DFT results

Task: estimate the GGA-PBEsol result for cubic BP (carriers: holes, per-atom: 0.1).
Answer: SC transition temperature (hole-doped, 0.1 h⁺/atom) 2.0 K, anisotropic Tc at a doping of 0.1 holes per atom 2.0 K, EPC constant λ for p-type doping of 0.1 holes/atom 0.39 and Allen–Dynes logarithmic average frequency (0.1 holes/atom) 58.1 meV

Task: estimate the HSE result for Sr2ScTaO6 (I4/m, #87).
Answer: formation energy -3.32 eV/atom

Q: What does r2SCAN+rVV10, for the best-conducting or the mean polarisation give for NaW2O2Br6 (Immm, #71)?
A: The interband onset energy (interband ε₂ = 1, best-conducting or average polarisation) is 1.80 eV and the lowest plasmon energy (best-conducting or mean polarization) is 1.24 eV.

Task: estimate the r2SCAN, harmonic result for BaHgAsH (P3m1).
Answer: average force constant of the Ba atoms from the r2SCAN meta-GGA 62 N/m

Task: estimate the r²SCAN result for YIrGe2 (Immm, #71).
Answer: ρ 9.35 g cm⁻³, energy above the lowest-energy combination of other phases -29 meV atom⁻¹, atomization energy per atom 5.63 eV/atom and DOS at the Fermi level 0.29 per eV per atom

Q: What does GGA-PBEsol give for Na2GeS3 (Cmc21, #36)?
A: The algebraically smallest principal piezoelectric strain constant under a polar-axis field is -4.8 pC/N, the k²_max (thickness-shear mode) is 3.7 %, the highest e31,f of a substrate-clamped film is 0.24 C m⁻² and the maximum energy harvesting figure of merit e31,f²/ε is 0.7 GPa.

Task: estimate the HSE result for RuTeSe (P213).
Answer: calculated energy gap 1.20 eV

Task: estimate the r2SCAN, for the best-conducting or the mean polarisation result for Ca2PtCd (Fm-3m, #225) (remark: above a zero of ε1 at 4.41 eV that is too damped to count).
Answer: lowest plasmon energy (best-conducting or mean polarization) 9.25 eV

Q: What does r²SCAN give for TlNbSeBr4 (C2, #5)?
A: The mean atomic volume is 32.7 Å³ per atom.

Task: estimate the G0W0@r2SCAN result for AsO2 (C2/c, #15).
Answer: calculated Eg (G0W0, target gap for shifting the spectrum) 4.08 eV and calculated Eg (G0W0) 4.08 eV

Q: What does r2SCAN+rVV10 give for Ta2NiTe5 (Cmcm, #63)?
A: The ρ is 8.18 g cm⁻³, the energy above the lowest-energy combination of other phases is -2 meV atom⁻¹, the atomization energy per atom is 4.67 eV/atom and the DOS at the Fermi level is 0.22 per eV per atom.

Q: What does r²SCAN give for RbNa3Mg4F12 (Cmcm)?
A: The formation energy is -3.49 eV/atom.